Calculations on the V_{S}^0 defect (site 2 of 4) in MgPb6S7 [P-1] (pure-element reservoirs, 28-atom supercell) with r2SCAN yield an E_f of 2.45 eV.